MEAM (force field) run on NiV (space group P4/nmm) finished: average volume per atom = 12.6 Å³ per atom
PET-OMAD-S (machine-learned potential) run on CuSb3Ta2 (space group P-4m2) finished: average volume per atom = 19.2 Å³ per atom
HSE06 run on CuH2Rb (space group Fd-3m) finished: average volume per atom = 15.1 Å³ per atom
PBEsol run on Pd2NiPt3Si4 (space group Amm2) finished: average volume per atom = 13.7 Å³ per atom